We ran HSE06-D3(BJ)//r2SCAN+rVV10 on the etch step (*O)SiF3 + CHF3(g) → *OCHF2 + SiF4(g) (CHF3 breaking the last Si-O back bond; once the site has reacted with 1 HF) on a-SiO2 (4.1 F/nm²) (Si site with initial Si-F bond lengths of 1.56, 1.57 and 1.57 Å and Si-O of 1.61 Å, cleavage of the 1.61 Å bond, 1.45 nm² surface cell) (remark: one edge is a state of the slab's back; one patch of a glass that a learned potential made; one site of one small amorphous model; the surface is metastable, as it has a lower form) and found that its computed gap between the highest occupied and lowest unoccupied levels of the thin slab before reaction, including surface states is 7.63 eV, its slab HOMO energy vs. vacuum before the reaction step is -9.85 eV, its slab LUMO energy vs. vacuum before the reaction step is -2.22 eV, its computed thin-slab band gap including surface states at the transition state is 4.50 eV, its computed electronic band gap of the thin slab model at the end of the step, including surface states, with any evolved gas removed is 7.60 eV and its highest occupied orbital energy ε_HOMO of the slab relative to E_vac (post-step, any volatile product removed) is -9.91 eV.

When the reaction P(SiH3)3(g) + Cl* → P(SiH3)2* + SiH3Cl(g) (exchange with a surface group; the two bonds swap partners) at a surface Si atom on Cl-covered Si(111) (1.15 nm² cell) is calculated with HSE06-D3(BJ)//r2SCAN+rVV10 (remark: its k-points omit Γ, so the gap may be too wide), the computed gap between the highest occupied and lowest unoccupied levels of the unreacted thin slab (surface states included) is 1.62 eV, the slab HOMO energy vs. vacuum before reaction is -6.32 eV, the energy of the slab's lowest unoccupied state relative to the vacuum level before reaction is -4.70 eV, the computed band gap of the thin slab at the transition state (surface states included) is 1.63 eV, the computed gap between the highest occupied and lowest unoccupied levels of the reacted thin slab (surface states included, any gaseous product removed) is 1.59 eV and the position of the slab's highest filled level on the vacuum scale following the reaction and release of any volatile product is -6.06 eV.

When the etch step (*N)2SiF2 + HF(g) + NH3(g) → (*N)SiF3 + *NH + NH3(g) (HF breaking the Si-N back bond, with NH3 as the proton's relay; once the site has reacted with 1 HF) on amorphous Si3N4 with 4.3 × 10¹⁴ F/cm² and 4.3 × 10¹⁴ NH/cm² (Si site with initial bond lengths Si-F 1.58, 1.58 Å and Si-N 1.72, 1.74 Å, breaking the 1.72 Å bond, 1.16 nm² cell) is calculated with r2SCAN+rVV10 (remark: its edge-sharing tetrahedra may be unusually reactive; one patch of a glass that a learned potential made; one site of one small amorphous model; the surface is metastable, as it has a lower form), the computed electronic band gap of the thin slab model at the end of the step, including surface states, with any evolved gas removed is 4.20 eV.

We ran HSE06-D3(BJ)//r2SCAN+rVV10 on the etch step (*Ge)GeHCl2 + HF(g) → *GeH + GeHCl2F(g) (HF breaking the last Ge-Ge back bond) on H-terminated Ge(111) (one H per surface Ge atom) (A_cell = 1.25 nm²) (remark: its k-points omit Γ, so the gap may be too wide) and found that its computed gap between the highest occupied and lowest unoccupied levels of the thin slab before reaction, including surface states is 1.82 eV, its slab HOMO energy vs. vacuum before the reaction step is -5.32 eV, its slab LUMO energy vs. vacuum before the reaction step is -3.50 eV, its computed thin-slab band gap including surface states at the transition state is 1.82 eV, its computed electronic band gap of the thin slab model at the end of the step, including surface states, with any evolved gas removed is 1.82 eV and its highest occupied orbital energy ε_HOMO of the slab relative to E_vac (post-step, any volatile product removed) is -4.87 eV.

When the reaction F* + H* → HF(g) (recombinative desorption) at two bonded surface atoms (Si-F and Ge-H) on otherwise H-covered Si(110) (1.25 nm² cell) is calculated with HSE06-D3(BJ)//r2SCAN+rVV10 (remark: its k-points omit Γ, so the gap may be too wide), the computed gap between the highest occupied and lowest unoccupied levels of the unreacted thin slab (surface states included) is 2.51 eV, the slab HOMO energy vs. vacuum before reaction is -5.69 eV, the energy of the slab's lowest unoccupied state relative to the vacuum level before reaction is -3.18 eV, the computed band gap of the thin slab at the transition state (surface states included) is 2.27 eV, the computed gap between the highest occupied and lowest unoccupied levels of the reacted thin slab (surface states included, any gaseous product removed) is 1.54 eV and the position of the slab's highest filled level on the vacuum scale following the reaction and release of any volatile product is -5.46 eV.